First-principles data

Crystal & Case & Method & Remark & Elastic dipole P, with P_ij = P δ_ij (positive for expansion of the host) [eV] \\
\hline
B1 zirconium mononitride & Cd-for-Zr substitution (CdZr) & DFT (r2SCAN) & not checked against measurements & 4.1 \\